DFT results

| Compound | Symmetry | Case | Method | Remark | Result |
|---|---|---|---|---|---|
| surface reaction SiCl₂F* → SiCl₂* + F* on the Ni-terminated δ-Ni₂Si(100) surface (axes b < a < c) | - | - | harmonic transition-state theory on optB88-vdW//rev-vdW-DF2 | the same calculation in rev-vdW-DF2 missed its lab check on barriers | log10 of the forward rate constant in s⁻¹ at 200 °C 0.8; log10 of the forward rate constant in s⁻¹ at 300 °C 2.9; log10 of the forward rate constant in s⁻¹ at 400 °C 4.4; log10 k_b (s⁻¹ per site, unit coverages) at 300 °C 8.5 |
| amorphous SiO2 with 4.1 OH per nm² | - | O atom (in C8H11O2Si; bonded to C and Si) of the adsorbed product of the step O-H* + SiPh(OMe)3 → O-SiPh(OMe)2* + MeOH, coverage 0.69 per nm² | r2SCAN+rVV10 | one small patch, and a learned potential made the glass; the surface is metastable, as it has a lower form; the product may have lower forms | r(O-C) 1.43 angstrom; r(O-Si) 1.62 angstrom; height above the topmost non-hydrogen atom of the adsorbate-free surface 2.0 angstrom |
| Ta2N | P-3m1 | randomly placed Si atoms on Ta sites, 3.0 per 100 lattice sites, or 5% of the Ta sites | PBEsol | many defects may have changed form on relaxing | shortest Si–Si distance 2.38 angstrom; closest Si···N contact 1.78 angstrom; closest Si···Ta contact 2.54 angstrom; shortest N–N distance 2.64 angstrom; closest N···Ta contact 2.06 angstrom; shortest Ta–Ta distance 2.86 angstrom |
| Cu/W(110) surface alloy with 0.25 ML Cu in the top layer | - | - | r2SCAN+rVV10 | the added element's arrangement is assumed | d-band center ε_d (top-layer Cu, vs. E_F) -2.79 eV; d-band center ε_d (top-layer W, vs. E_F) 0.02 eV |
| HfO2 on GaAs(110) | - | Ga atom (bonded to 1 H at 1.56 Å and 3 As at 2.47 to 2.48 Å; 1.0 Å into the GaAs from the interface) in a stack | PBEsol ΔSCF on HSE06 geometries | atoms' shifts narrowly missed their lab check; one small model of the interface | Ga 2p BE shift (reference: mean peak position inside the GaAs) -0.43 eV; initial-state contribution to the Ga 2p core-level shift relative to the mean line inside the GaAs -0.53 eV; Ga 2p final-state shift vs. the mean BE inside the GaAs layer 0.10 eV |
| isolated neutral N–Fe atom pair | - | state: lowest found, energy reference: free atoms | scalar-relativistic CCSD(T) | not checked against measurements | interaction potential at an internuclear distance of 0.9 Å 29.02 eV; interaction potential at an internuclear distance of 1 Å 15.14 eV; interaction potential at an internuclear distance of 1.1 Å 7.066 eV; interaction potential at an internuclear distance of 1.2 Å 2.413 eV; interaction potential at an internuclear distance of 1.3 Å -0.022 eV; interaction potential at an internuclear distance of 1.4 Å -1.198 eV |
| w-GaN:La with La at 33.3% of cation sites | - | (0001) thin film under -1% biaxial strain, one quasirandom Ga₃₂La₁₆N₄₈ supercell | r2SCAN | the same calculation in r2SCAN+rVV10 missed its lab check | optical dielectric constant normal to the c-axis 6.81; optical dielectric constant along the c-axis 6.86 |
| the reaction Mo(CH3)Cl3* → MoCl3* + CH3* on Mo(111) | - | - | optB88-vdW//rev-vdW-DF2 | the same calculation in rev-vdW-DF2 missed its lab check; only an estimate, as no saddle converged; further bonds break past the saddle; the top lies below the separated reactants or products | forward barrier E_a,fwd, referenced to the adsorbed reactant -0.02 eV |
| hydroxylated monoclinic HfO2(-111), with 2.3 terminal OH and 2.3 bridging OH per nm² | - | band of the antisymmetric N-C stretch of CH3 bonded to N (mixed with the rock of CH3 bonded to N; skeletal bend at Si bonded to two C, N and O; one mode per cell) at the reacting site after the step O-H* + SiMe2(NMe2)2 → O-SiMe2(NMe2)* + HNMe2, 1.3 nm² cell | rev-vdW-DF2 | such values missed their lab check in r2SCAN+rVV10; the product may have lower forms | vibrational frequency in the harmonic approximation 1008 cm-1 |
| gas-phase reaction Hf(CH3O)3Cp + cyclo[OSiH2OSiH2OSiH2] → Hf(OSiH2OSiH2OSiH2(cyclo[CHCHCHCHCH]))(CH3O)3 | - | second reactant: a molecular model of a siloxane ring of three Si; surface modeled: silica | r2SCAN-D4//ωB97X-D3(BJ) | not checked against measurements | enthalpic barrier at 298 K from infinitely separated reactants along the singlet reaction path 117.3 kJ/mol |
| La1 Ru1 Si3 | I4mm, #107 | structure optimized with r2SCAN | HSE06 | - | mean Fermi velocity v_F 7.26 ×10⁵ m/s |
| the gas-phase addition WO2Cl2 + SiH2Cl2 → WO(SiH2ClO)Cl3 | - | - | r2SCAN-D4//ωB97X-D3(BJ) | not checked against measurements | enthalpic barrier at 298 K from infinitely separated reactants along the singlet reaction path 38.8 kJ/mol |
| amorphous Si3N4 with 4.3 NH2 and 4.3 NH per nm² | - | O atom (in CO2; bonded to C, and to Si of the surface) of reacted CO2 (turned into CH2NO2 (with NH2 from the slab, on Si)), coverage 0.86 per nm² | PBEsol ΔSCF on r2SCAN+rVV10 geometries | not checked against measurements; one small patch, and a learned potential made the glass; the surface is metastable, as it has a lower form; other products may be lower | E_B(O 1s) − E_B(O 1s, O bonded to C in CO₂ gas) -4.40 eV |
| two-dimensional MoS₂ monolayer | - | one impact of a neutral 5 eV Cl atom, incident along the normal, aimed at a point 0.1 Å from the highest Mo atom, on a line that passes 1.77 Å from S at the top and 1.80 Å from S at the top, slab at 0 K, depths below the host's highest atom, negative above it | r2SCAN molecular dynamics | one trajectory, not a mean | net potential-energy increase ΔE_p after 97.5 fs 1.56 eV; net potential-energy increase ΔE_p after 116.5 fs 1.25 eV; net potential-energy increase ΔE_p after 136 fs 1.37 eV; net potential-energy increase ΔE_p after 156.6 fs 1.11 eV; net potential-energy increase ΔE_p after 200.5 fs 1.67 eV |
| O_i near the a-SiO₂/a-InGaZnO₄ interface | - | 1.7 Å into the amorphous InGaZnO4 from interface 2, bonded to 1 O at charge +2, bonded to 1 Ga + 1 In + 1 Zn at charge -2 | HISS | one site in one model; not converged with the cell's size; the same calculation in HSE06 missed its lab check | effective U for charge state +1 0.69 eV; effective U for charge state 0 1.98 eV; effective U for charge state -1 -1.47 eV |
| Sr-doped polar orthorhombic Hf₀.₅Zr₀.₅O₂ (Pca2₁) with Sr on 3.12% of cation sites and charge-compensating vacancies on 1.56% of O sites | - | film orientation (111), biaxial strain -3%, alloy model: one Zr₁₆Hf₁₅SrO₆₃ SQS, domain state: single, tensor axes: 1 = long axis, 3 = P direction from the fluorite reference | r2SCAN | not checked against measurements | elastic tensor component C11 415 GPa; elastic tensor component C22 391 GPa; elastic tensor component C33 377 GPa; elastic tensor component C23 129 GPa; elastic tensor component C13 135 GPa; elastic tensor component C12 171 GPa |
| amorphous InGaZnO₄ with a low mass density of 4.75 g cm⁻³ | - | O atom (bonded to 2 Ga and 1 Zn; 2.79 Å from the defect) at an O vacancy holding two H (charge 0; as two H on metals; the missing O was bonded to 2 In and 1 Ga; nearest metals Ga at 1.7 Å, In at 2.0 Å, In at 2.4 Å, Ga at 3.3 Å and Zn at 3.8 Å) | r2SCAN | not checked against measurements; a learned potential made the glass; with the core hole its sign may differ | O 1s binding energy shift in the initial-state approximation, relative to the O mean in the pristine film -0.09 eV; O 1s binding energy shift without final-state effects, relative to the same atom in the absence of the defect 0.05 eV |
| w-GaN:Y with Y at 8.33% of cation sites | - | (0001) film, +2% biaxial strain, one Ga₄₄Y₄N₄₈ SQS, single-domain | LDA | not checked against measurements | elastic tensor component C11 296 GPa; elastic tensor component C12 113 GPa; elastic tensor component C13 101 GPa; elastic tensor component C33 304 GPa; elastic tensor component C44 90 GPa |
| Hf1 N1 | Fm3̄m, #225 | Mn substituting for Hf at the cation-centred (111) coherent twin boundary | PBEsol on r2SCAN geometries | not checked against measurements | ΔE_seg (site adjacent to the fault plane, nearest position, negative = segregation favored) 0.360 eV; E_seg at the most stable site near the fault, negative for binding 0.045 eV |
| bare Ru(0001) | - | reaction Ru(tmm)(CO)3 → Ru(tmm)(CO)3* (between the inhibitors; Ru(tmm)(CO)3 = tricarbonyl(trimethylenemethane)ruthenium) at a full inhibitor layer of acetylacetone (enol) (bound by Hacac → C5H7O2* + ½ H2; 2.5 per nm²), less one molecule per cell,, 1.57 nm² cell | r2SCAN+rVV10 | not checked against measurements | ΔE, separated reactants → adsorbed products -2.60 eV |
| one fluorine atom introduced into the amorphous Ti₃₇Al₂₇C₃₆ structure | - | one cell, most stable site, distances to neighboring Ti atoms 2.06, 2.16, 2.22 and 2.31 Å, without ZPE correction | r2SCAN | not checked against measurements; the glass itself settled at a site, which makes this unsure; a site's energy may be too low, if the glass itself settled; a most stable site has a host atom moved to another place, and a lower one may have been missed; a learned potential made the glass | ΔE_sol per atom from F₂(g) at the lowest-energy site -3.61 eV |
| vacant O site near the boundary between non-crystalline ZrO₂ and non-crystalline Al₂O₃ | - | in a-ZrO₂ 5.4 Å from interface 1, at a site bound to 3 Zr, Fermi energy at the a-ZrO₂ valence-band edge, against the isolated O₂ molecule | r2SCAN | one site in one model; not checked against measurements | formation energy, charge state +1 2.69 eV; formation energy, charge state 0 6.03 eV |
| elementary step AlH(CH₃)₂F* + TiF₃* → Al(CH₃)₂F* + TiHF₃* on Al-terminated Al₃Ti(110) | - | - | harmonic transition-state theory on RPBE//rev-vdW-DF2 | - | log10 of the forward rate constant in site⁻¹ s⁻¹ at 200 °C and unit coverages 9.0; log10 of the forward rate constant in site⁻¹ s⁻¹ at 300 °C and unit coverages 9.6; log10 of the forward rate constant in site⁻¹ s⁻¹ at 400 °C and unit coverages 10.1; log10 k_b (s⁻¹ per site, unit coverages) at 300 °C 8.1 |
| As1 In1 | F4̄3m, #216 | Sn substituting for As at an intrinsic stacking fault (ISF) on (111), defect charge of -1 | PBEsol on rescaled r2SCAN geometries (VASP) | not checked against measurements; uncertain by about 0.005 eV from the potential step across the fault | dopant segregation energy at the site closest to the fault plane, taken from the side of the polar fault with the lower dopant energy, negative values meaning segregation is favored 0.019 eV; dopant segregation energy at the most favorable site near the fault, taken from the side of the polar fault with the lower dopant energy, negative values meaning segregation is favored 0.008 eV |